Computed values

SevenNet-0 (machine-learned potential) predicts that the (100) surface plane of Ni2LaSi2 in I4/mmm, tetragonal (4.1 Å thick film) has a surface energy of 1.10 J/m².
PBEsol predicts that SnCuNi2 in Ama2, orthorhombic has a density of states within about 0.2 eV of the Fermi level of 0.582 states/eV per atom.
LAK gives zinc replacing aluminum (Zn(Al)) (3-fold site) in Al3Ir in P63/mmc, hexagonal (16.7% Zn-doped) a density of states within about 0.4 eV of the Fermi level of 0.137 states/eV per atom.
PBEsol predicts that a sheet of WMoSe2Te2 (remark: doubtful) has an electron affinity of 4.21 eV.
PBEsol gives a (001) film of VNi2 (about 8 Å thick, with Pt for the outermost Ni) a density of states within about 0.2 eV of the Fermi level of 1.071 states/eV per atom.
r2SCAN gives the (010) surface plane of η2-CuAl (6.0 Å thick film) a surface energy of 1.42 J/m².
PBEsol gives a (111) thin film of Co (thickness ≈ 8 Å, Ru substituted for the outermost Co) a magnetic moment of 0.53 μB per atom.
HSE06 gives silicon replacing gallium (Si(Ga)) (site 2 of 3) in AlGa3P4 in P3m1, trigonal (8.33% Si-doped) (remark: doubtful) a net spin moment of the cell of 0.500 μB and a largest spin moment on one atom of 0.028 μB.
LDA gives the (10-10) surface plane of Zn2SSe in P63mc, hexagonal (10.1 Å thick film) (remark: doubtful: it includes the strain energy of another functional's geometry) a surface energy of 0.62 J/m².
PBEsol gives ScInGa2Al4O12 in P1 a mean distance from Sc to its 6 nearest neighbours of 2.094 Å.
PBEsol gives the (11-20) surface plane of Sr2PH in P3m1, trigonal (8.8 Å thick film) a distance between the film's outermost nuclei of 6.683 Å and a shortest distance between two atoms of 2.434 Å.
r2SCAN predicts that Fe7Nb3Ta3 in R3m, rhombohedral (remark: doubtful) has an energy of mixing from Ta6Fe7 and Nb6Fe7 in the R-3m structure of 1.995 meV/atom.